Relaxed structures from a DFT study of an extra Cl atom in amorphous W64B20N16

They can include metastable forms, forms that only their symmetry keeps from distorting, and reference structures, such as a clean host or a free molecule. Many lattices were held, and may come from another functional. Learned potentials proposed many of the starting structures, and made any amorphous part.

A cell of the glass with one added Cl atom (22 B, 1 Cl, 18 N and 70 W atoms), relaxed in r2SCAN:
111
Lattice="11.5035 0.0284 0.0141 0.0335 10.9705 -0.273 0.0143 -0.2763 10.9662" pbc="T T T"
W 7.225 0.203 0.126
W 2.303 0.822 0.108
B 0.779 6.945 0.266
W 0.134 9.263 0.479
W 10.112 0.765 0.578
W 4.436 7.848 0.621
W 9.947 6.842 0.715
W 4.492 4.644 0.776
W 7.206 2.964 1.046
B 2.184 7.588 0.999
W 7.015 8.354 1.125
W 7.167 5.642 1.214
N 5.905 1.392 1.316
W 0.685 2.555 1.258
W 9.749 3.859 1.261
B 2.96 2.953 1.373
W 2.578 9.748 1.533
W 5.169 10.533 1.597
W 1.622 5.392 1.785
N 7.357 10.277 1.768
W 9.409 9.658 2.044
B 9.118 5.683 2.282
N 0.052 4.037 2.399
N 9.68 0.675 2.529
B 5.863 4.067 2.631
W 0.273 0.162 2.736
W 0.34 7.937 2.722
B 5.128 8.526 2.805
W 2.835 1.212 3.004
N 3.275 5.675 3.044
W 5.409 6.245 3.109
W 3.014 7.665 3.206
W 6.28 1.89 3.29
W 3.66 3.751 3.409
W 8.772 7.5 3.404
N 4.671 0.619 3.613
W 8.001 4.411 3.566
W 10.828 5.501 3.611
B 1.764 9.653 3.582
W 6.953 9.692 3.668
W 8.91 1.972 3.868
W 0.153 2.721 3.986
N 7.439 0.627 4.328
W 3.981 9.985 4.373
N 11.14 0.837 4.668
W 1.89 5.654 4.721
B 10.72 7.551 4.711
W 10.583 9.792 4.672
N 7.366 8.042 4.792
W 5.882 3.881 5.032
N 5.152 5.797 5.098
N 4.009 2.849 5.291
W 1.564 0.313 5.373
W 1.473 8.332 5.386
B 0.176 4.4 5.514
W 7.166 6.144 5.542
W 1.986 2.897 5.691
W 9.397 4.201 5.715
W 4.222 7.335 5.947
N 9.097 2.11 5.957
W 8.967 8.2 6.102
W 8.23 0.12 6.175
W 6.32 8.954 6.327
B 4.731 10.48 6.364
Cl 6.392 2.01 6.536
W 3.835 4.598 6.491
W 11.161 6.35 6.515
N 9.057 6.09 6.565
B 0.416 9.971 6.609
W 10.817 1.102 6.753
W 3.974 1.551 6.911
B 10.064 9.983 6.919
W 2.811 9.799 7.201
B 0.82 8.535 7.528
W 2.267 6.858 7.557
B 6.131 6.921 7.579
N 7.187 10.404 7.585
W 0.384 3.762 7.675
W 6.767 4.63 7.8
W 9.051 2.726 7.948
B 2.585 3.189 7.876
B 4.448 6.038 8.085
W 1.542 1.246 8.16
B 9.687 8.811 8.177
N 0.735 5.666 8.292
W 8.912 6.609 8.504
W 5.375 10.702 8.482
W 4.5 8.216 8.716
N 4.814 1.738 8.848
W 7.323 8.692 8.796
W 8.859 0.156 8.891
W 4.513 3.84 8.925
N 10.275 3.98 8.932
W 11.37 10.227 8.88
N 1.994 10.579 9.005
W 6.837 2.177 9.224
W 11.384 7.367 9.182
W 10.991 2.106 9.74
W 6.058 6.186 9.768
W 2.176 8.731 9.825
W 8.544 4.409 10.004
W 2.926 5.956 10.124
W 2.198 3.235 10.178
W 0.118 4.777 10.259
B 8.73 1.923 10.45
B 6.315 4.006 10.368
W 9.329 8.85 10.392
B 5.745 9.201 10.425
B 8.062 6.813 10.548
B 4.082 9.685 10.605
W 4.593 1.728 10.883

A cell of the glass after its guest was taken out (22 B, 18 N and 70 W atoms), relaxed in r2SCAN:
110
Lattice="11.5035 0.0284 0.0141 0.0335 10.9705 -0.273 0.0143 -0.2763 10.9662" pbc="T T T"
W 7.23 0.192 0.146
W 2.219 0.828 0.058
B 0.807 6.968 0.23
W 10.166 0.749 0.534
W 0.131 9.274 0.475
W 4.494 4.63 0.741
W 9.962 6.868 0.734
W 4.492 7.801 0.657
W 7.145 2.992 1.022
B 2.224 7.549 0.997
W 7.041 8.408 1.135
W 0.689 2.597 1.245
W 9.715 3.859 1.236
W 7.13 5.682 1.196
N 5.89 1.389 1.299
B 2.967 2.955 1.365
W 2.583 9.732 1.504
W 5.145 10.543 1.596
W 1.491 5.452 1.79
N 7.353 10.341 1.825
W 9.396 9.759 2.087
B 9.085 5.697 2.28
N 9.71 0.9 2.487
N 11.49 4.015 2.469
B 5.847 4.067 2.625
W 0.346 7.951 2.738
W 0.258 0.137 2.762
W 2.761 1.198 2.929
B 5.131 8.536 2.855
N 3.177 5.614 3.115
W 5.399 6.205 3.137
W 3.002 7.616 3.203
W 6.197 1.913 3.291
W 3.704 3.734 3.382
W 8.759 7.527 3.402
W 7.954 4.397 3.528
N 4.586 0.672 3.586
W 10.792 5.5 3.606
B 1.814 9.653 3.558
W 6.936 9.757 3.719
W 8.77 1.895 3.885
W 0.119 2.662 4.038
W 3.991 9.99 4.332
N 7.19 0.757 4.56
N 11.147 0.808 4.717
B 10.698 7.588 4.724
W 10.438 9.85 4.685
W 1.905 5.623 4.834
N 7.395 8.088 4.809
N 5.146 5.678 5.11
W 5.985 3.832 5.193
N 4.104 2.878 5.311
W 1.573 0.271 5.391
W 1.462 8.353 5.365
B 0.134 4.367 5.496
W 7.134 6.182 5.481
W 2.044 2.839 5.619
W 9.311 4.162 5.692
W 4.216 7.263 5.908
N 9.052 2.055 5.979
W 8.252 0.103 6.177
W 8.962 8.161 6.186
B 4.889 10.638 6.244
W 6.256 8.897 6.33
W 3.816 4.589 6.516
W 11.128 6.324 6.496
N 8.981 6.044 6.58
B 0.423 9.964 6.617
W 10.819 1.092 6.807
W 4.116 1.619 6.959
B 10.076 9.972 6.963
W 2.993 9.776 7.144
W 2.252 6.851 7.542
B 0.855 8.545 7.511
N 7.26 10.32 7.527
W 0.472 3.776 7.647
B 6.119 6.888 7.556
W 6.815 4.59 7.726
W 8.996 2.729 7.919
B 2.613 3.175 7.871
W 1.635 1.198 8.076
B 4.43 6.045 8.094
B 9.703 8.821 8.222
N 0.716 5.67 8.286
W 9 6.597 8.529
W 5.476 -0.204 8.638
W 4.519 8.224 8.738
W 7.328 8.648 8.793
W 8.861 0.162 8.896
N 4.821 1.731 8.894
W 4.573 3.837 8.912
N 10.302 3.928 8.889
W 11.411 10.224 8.889
N 2.043 10.534 8.934
W 6.852 2.169 9.242
W 11.4 7.38 9.166
W 11.021 2.094 9.707
W 6.057 6.207 9.759
W 2.202 8.713 9.829
W 8.563 4.418 10.011
W 2.961 5.933 10.086
W 2.2 3.25 10.164
B 6.343 4.053 10.335
W 0.084 4.788 10.259
W 9.32 8.864 10.419
B 5.749 9.255 10.404
B 8.752 1.947 10.485
B 8.069 6.838 10.539
B 4.077 9.643 10.626
W 4.548 1.695 10.886

A cell of the glass with one added Cl atom (22 B, 1 Cl, 18 N and 70 W atoms), relaxed in r2SCAN:
111
Lattice="11.411 -0.1026 -0.0282 -0.1037 10.9608 -0.0162 -0.029 -0.0163 11.1106" pbc="T T T"
W 1.254 1.148 0.151
B 6.551 10.684 0.161
W 10.492 2.866 0.486
N 2.53 5.076 0.591
W 5.155 9.014 0.646
W 3.261 3.125 0.721
W 7.919 8.796 0.663
B 10.414 0.679 0.888
B 1.265 9.805 1.074
W 9.334 5.658 1.168
N 7.456 4.881 1.372
W 10.836 7.887 1.416
B 1.014 3.049 1.473
N 4.415 7.113 1.454
B 11.29 10.444 1.542
W 5.614 4.006 1.661
W 6.447 6.63 1.749
W 0.646 5.428 1.789
W 3.175 0.096 1.908
N 6.731 2.258 1.884
W 2.742 8.322 1.87
W 8.681 1.853 2.109
W 5.991 0.306 2.174
B 2.028 1.991 2.334
B 10.139 3.86 2.437
W 9.258 10.162 2.442
W 3.285 5.598 2.487
B 8.801 7.474 2.566
B 4.5 9.494 2.793
W 11.322 1.311 3.007
W 3.935 2.687 3.309
W 8.024 4.658 3.33
W 0.784 9.705 3.332
W 6.714 9.018 3.38
B 7.689 0.237 3.737
W 1.16 3.673 3.734
N 5.974 7.112 3.706
B 2.974 9.699 3.748
W 1.421 7.246 3.94
W 6.498 2.328 3.966
W 10.488 5.512 4.036
N 3.197 4.402 4.11
B 9.336 0.671 4.195
W 5.292 5.225 4.216
W 10.125 8.159 4.261
W 2.22 0.936 4.401
W 4.792 0.016 4.529
W 9.602 2.863 4.472
W 4.301 7.981 4.51
W 7.694 6.78 4.875
W 8.407 9.808 5.302
N -0.023 6.965 5.395
B 11.269 3.991 5.479
W 10.957 10.679 5.46
N 6.011 1.104 5.641
N 2.597 7.669 5.616
W 2.755 3.519 5.922
W 7.093 4.055 5.883
W 7.955 1.295 6.031
N 9.031 7.891 5.99
W 2.492 9.754 6.022
W 0.551 2.089 6.253
B 4.848 4.471 6.296
N 2.08 5.263 6.474
W 5.449 9.232 6.624
B 2.674 1.231 6.722
B 3.666 7.582 6.711
N 0.613 9.463 6.707
W 4.916 2.276 6.82
W 5.61 6.501 6.828
W 9.594 3.608 6.935
W 10.079 6.323 7.041
W 1.346 6.969 7.02
N 7.232 10.2 7.127
W 7.882 8.187 7.63
N 9.071 1.835 7.68
W 0.65 4.398 7.709
B 5.753 4.306 7.755
W 10.509 8.791 7.865
W 7.764 5.483 7.975
W 3.791 10.86 8.043
W 3.457 5.139 8.082
W 0.928 0.051 8.244
W 8.966 10.812 8.152
W 7.382 2.714 8.534
B 5.477 1.356 8.825
W 2.368 2.396 8.776
N 1.657 5.782 8.865
W 4.293 7.942 8.88
W 10.745 1.996 9.001
B 5.485 5.634 8.984
W 6.299 10.041 9.209
N 0.543 9.266 9.261
W 9.805 4.509 9.514
W 0.436 7.255 9.506
N 2.395 0.507 9.562
B 8.484 9.142 9.619
W 4.76 3.426 9.653
N 4.299 9.7 9.833
W 9.299 7.051 9.903
W 6.601 7.343 9.864
W 1.116 4.3 10.33
B 8.549 2.79 10.466
W 7.118 4.726 10.501
Cl 2.526 7.7 10.588
W 10.609 9.749 10.615
W 8.613 0.443 10.671
W 4.158 0.578 10.654
W 6.417 1.959 10.98
W 4.416 5.718 11.02
B 11.012 5.849 10.992

A cell of the glass after its guest was taken out (22 B, 18 N and 70 W atoms), relaxed in r2SCAN:
110
Lattice="11.411 -0.1026 -0.0282 -0.1037 10.9608 -0.0162 -0.029 -0.0163 11.1106" pbc="T T T"
W 1.249 1.17 0.126
B 6.491 10.631 0.181
W 10.496 2.868 0.453
N 2.556 5.006 0.574
W 5.049 8.975 0.619
W 3.295 3.085 0.736
W 7.98 8.705 0.674
B 10.405 0.689 0.861
B 1.242 9.784 0.904
W 9.356 5.611 1.103
N 7.438 4.887 1.348
W 10.8 7.829 1.443
B 0.991 3.066 1.506
N 4.378 7.118 1.511
W 2.532 8.093 1.452
B 11.301 10.462 1.493
W 5.591 3.999 1.654
W 0.699 5.505 1.673
W 6.41 6.645 1.693
W 3.131 0.014 1.927
N 6.7 2.26 1.88
W 8.674 1.857 2.071
W 5.921 0.33 2.18
B 2.025 1.991 2.339
B 10.188 3.81 2.425
W 9.258 10.204 2.412
W 3.275 5.604 2.493
B 8.868 7.193 2.683
B 4.479 9.481 2.793
W 11.303 1.324 3.022
W 0.79 9.677 3.242
W 3.911 2.701 3.344
W 8.054 4.71 3.299
W 6.682 9.038 3.348
B 2.947 9.456 3.648
B 7.691 0.258 3.697
N 5.981 7.105 3.669
W 1.083 3.711 3.757
W 10.601 5.577 3.898
W 6.491 2.325 3.967
W 1.591 7.342 3.965
N 3.156 4.427 4.119
B 9.348 0.704 4.214
W 5.31 5.215 4.228
W 10.193 8.153 4.247
W 2.2 0.936 4.396
W 9.549 2.94 4.494
W 4.34 7.935 4.535
W 4.714 0 4.551
W 7.696 6.809 4.845
W 8.407 9.798 5.239
N 0.097 7.021 5.342
W 10.974 10.638 5.478
N 5.976 1.082 5.618
B 11.116 4.123 5.568
N 2.624 7.654 5.712
W 2.703 3.58 5.939
W 7.105 4.056 5.884
N 9.08 7.904 5.941
W 7.916 1.241 6.033
W 2.487 9.73 6.006
W 0.517 2.127 6.217
B 4.805 4.514 6.321
N 2.028 5.328 6.57
B 2.636 1.28 6.697
W 5.508 9.199 6.66
W 4.902 2.308 6.779
W 10.111 6.205 6.776
B 3.702 7.598 6.753
N 0.642 9.372 6.754
W 5.63 6.516 6.853
W 9.533 3.464 7.034
N 7.284 10.218 7.12
W 1.355 7.077 7.183
W 7.982 8.191 7.582
N 8.93 1.723 7.775
B 5.726 4.346 7.767
W 0.604 4.47 7.752
W 7.786 5.5 7.963
W 3.765 10.903 7.993
W 3.396 5.194 8.141
W 10.675 8.626 8.062
W 9.078 10.688 8.15
W 0.925 0.043 8.246
W 7.292 2.751 8.534
W 2.382 2.424 8.738
B 5.426 1.377 8.819
W 4.19 7.902 8.933
W 10.77 1.921 8.977
B 5.468 5.682 8.998
N 1.572 5.955 8.954
W 6.264 10.016 9.218
N 0.728 9.304 9.339
N 2.412 0.549 9.521
W 9.752 4.472 9.535
B 8.457 9.132 9.636
W 4.732 3.474 9.666
W 9.451 7.066 9.849
W 6.676 7.367 9.846
N 4.21 9.67 9.805
W 1.096 4.293 10.309
W 1.156 7.588 10.292
B 8.486 2.792 10.502
W 7.079 4.734 10.489
W 4.162 0.539 10.642
W 10.611 9.773 10.572
W 8.567 0.418 10.683
B 11.066 5.927 10.847
W 6.371 1.943 10.983
W 4.291 5.897 10.962

A cell of the glass after its guest was taken out (22 B, 18 N and 70 W atoms), relaxed in r2SCAN:
110
Lattice="11.411 -0.1026 -0.0282 -0.1037 10.9608 -0.0162 -0.029 -0.0163 11.1106" pbc="T T T"
W 1.253 1.165 0.153
B 6.642 10.602 0.229
W 10.493 2.859 0.504
N 2.558 5.056 0.64
W 5.221 9.056 0.561
W 8.074 8.665 0.654
W 3.269 3.146 0.791
B 10.421 0.671 0.914
B 1.26 9.685 0.946
W 9.334 5.67 1.133
N 7.437 4.92 1.389
W 10.94 7.816 1.409
B 1.01 3.023 1.516
W 2.8 8.152 1.544
B -0.061 10.544 1.524
W 5.588 4.006 1.719
W 0.658 5.422 1.728
W 6.255 6.559 1.731
W 3.165 -0.002 1.92
N 6.707 2.283 1.902
W 8.673 1.826 2.096
W 5.831 0.398 2.163
B 2.039 1.965 2.375
B 10.163 3.861 2.449
W 9.315 10.119 2.433
W 3.207 5.584 2.589
B 8.899 7.487 2.575
B 4.501 9.368 2.706
W 11.332 1.272 3.046
W 6.759 8.997 3.239
W 8.059 4.666 3.341
W 0.818 9.65 3.258
W 3.905 2.658 3.4
B 7.686 0.197 3.633
N 6.032 7.106 3.699
B 2.976 9.494 3.673
W 1.075 3.673 3.789
W 10.569 5.576 3.944
W 6.478 2.302 4.002
W 1.611 7.314 4.011
B 9.326 0.683 4.188
N 3.165 4.396 4.2
W 5.33 5.203 4.239
W 10.212 8.16 4.28
W 2.246 0.878 4.443
W 9.553 2.909 4.515
W 4.303 7.875 4.453
W 4.695 10.891 4.495
W 7.723 6.814 4.885
W 8.378 9.784 5.241
N 0.116 6.997 5.361
W 10.955 10.637 5.473
N 5.993 1.055 5.645
B 11.12 4.125 5.581
N 2.653 7.643 5.748
W 7.096 4.027 5.918
W 2.7 3.557 5.988
N 9.14 7.926 5.988
W 2.525 9.725 6.041
W 7.946 1.247 6.061
W 0.509 2.112 6.237
B 4.815 4.494 6.351
N 2.034 5.314 6.596
B 2.63 1.256 6.738
W 5.503 9.211 6.655
N 0.665 9.375 6.748
W 4.92 2.288 6.799
W 10.123 6.169 6.773
B 3.747 7.571 6.765
W 5.65 6.5 6.855
W 9.557 3.468 7.062
N 7.291 10.195 7.128
W 1.333 7.07 7.188
W 7.973 8.174 7.571
N 8.932 1.743 7.814
B 5.724 4.347 7.813
W 0.606 4.454 7.783
W 7.807 5.49 7.991
W 10.652 8.64 8.012
W 3.778 10.884 8.036
W 9.087 10.708 8.14
W 0.92 0.064 8.225
W 3.412 5.22 8.15
W 7.278 2.733 8.566
W 2.396 2.429 8.766
B 5.431 1.384 8.851
W 10.771 1.928 9.01
B 5.463 5.706 9.045
N 1.558 5.943 8.958
W 4.222 7.918 8.977
W 6.304 10.06 9.197
N 0.674 9.366 9.316
N 2.386 0.552 9.539
W 9.749 4.458 9.594
B 8.502 9.116 9.601
W 4.724 3.502 9.725
W 9.487 7.051 9.836
N 4.284 9.728 9.82
W 6.682 7.386 9.881
W 1.069 7.651 10.174
W 1.114 4.311 10.357
B 8.491 2.788 10.548
W 7.089 4.724 10.515
W 10.615 9.802 10.586
W 8.612 0.436 10.688
W 4.116 0.602 10.657
N 2.961 7.469 10.717
B 11.071 5.926 10.886
W 6.391 1.927 11.003
W 4.308 5.953 11.057

A cell of the glass with one added Cl atom (22 B, 1 Cl, 18 N and 70 W atoms), relaxed in r2SCAN:
111
Lattice="11.411 -0.1026 -0.0282 -0.1037 10.9608 -0.0162 -0.029 -0.0163 11.1106" pbc="T T T"
B 6.46 -0.043 0.018
W 1.3 1.18 0.114
W 10.536 2.813 0.425
W 4.988 9.15 0.388
N 2.544 4.984 0.611
W 7.601 9.114 0.614
B 10.385 0.65 0.799
W 3.355 3.064 0.765
B 1.302 9.79 0.956
W 9.479 5.369 1.119
W 11.218 7.812 1.214
B 1.013 3.02 1.51
N 7.412 5.345 1.534
B 11.3 10.434 1.459
W 5.84 6.806 1.632
W 2.758 8.14 1.594
W 0.729 5.442 1.699
W 5.647 4.105 1.768
W 3.154 0.029 1.915
N 6.713 2.309 1.961
W 5.919 0.332 2.127
W 8.658 1.861 2.094
Cl 8.989 7.635 2.093
B 2.043 1.97 2.326
W 9.244 10.226 2.411
B 10.224 3.688 2.491
W 3.273 5.533 2.532
B 4.451 9.371 2.639
W 11.316 1.322 2.922
W 0.776 9.676 3.247
W 3.907 2.654 3.384
W 8.017 4.593 3.376
W 6.569 9.123 3.463
B 2.955 9.488 3.628
B 7.687 0.286 3.712
N 6.244 7.059 3.654
W 1.056 3.664 3.777
W 10.641 5.536 3.906
W 1.583 7.284 3.919
W 6.462 2.308 4.002
B 9.363 0.669 4.213
N 3.197 4.391 4.154
W 5.347 5.222 4.239
W 10.205 8.152 4.19
W 4.313 7.76 4.261
W 2.168 0.927 4.382
W 4.725 -0.05 4.483
W 9.609 2.846 4.552
W 7.736 6.778 5.137
W 8.392 9.778 5.236
N 0.09 6.995 5.314
B 9.035 4.896 5.426
W 11.007 10.618 5.468
N 5.971 1.023 5.631
B 11.097 4.143 5.619
N 2.675 7.586 5.608
W 2.704 3.548 5.94
W 7.053 3.979 5.95
N 9.259 7.973 6.009
W 2.627 9.658 5.974
W 7.917 1.236 6.082
W 0.491 2.115 6.223
B 4.787 4.516 6.334
W 5.623 9.134 6.455
N 2.031 5.298 6.561
B 3.796 7.699 6.582
B 2.591 1.259 6.67
N 0.721 9.387 6.716
W 4.914 2.285 6.774
W 5.642 6.518 6.822
W 10.168 6.203 6.852
W 9.54 3.435 7.126
W 1.41 7.078 7.129
N 7.331 10.258 7.143
W 8.03 8.204 7.596
B 5.696 4.39 7.787
W 0.604 4.464 7.757
N 8.839 1.722 7.905
W 3.918 0.027 8.014
W 7.772 5.539 8.034
W 10.715 8.633 7.993
W 3.41 5.161 8.099
W 0.96 0.065 8.192
W 9.159 10.702 8.155
W 7.281 2.902 8.622
W 2.4 2.436 8.692
B 5.549 1.412 8.82
N 1.585 5.932 8.912
W 4.177 7.908 8.856
W 10.822 1.909 8.969
B 5.451 5.758 9.027
W 6.291 10.023 9.018
N 0.725 9.384 9.312
N 2.439 0.566 9.479
W 9.74 4.52 9.601
B 8.457 9.195 9.647
N 4.279 9.757 9.634
W 4.748 3.546 9.668
W 9.435 7.126 9.904
W 6.672 7.444 9.858
W 1.147 7.62 10.04
W 1.114 4.274 10.31
W 10.602 9.771 10.525
W 8.54 0.542 10.632
W 4.196 0.693 10.592
B 8.444 2.952 10.63
W 7.098 4.979 10.645
N 3.013 7.56 10.658
B 11.116 5.941 10.815
W 4.199 5.923 10.956
W 6.346 2.178 11.081
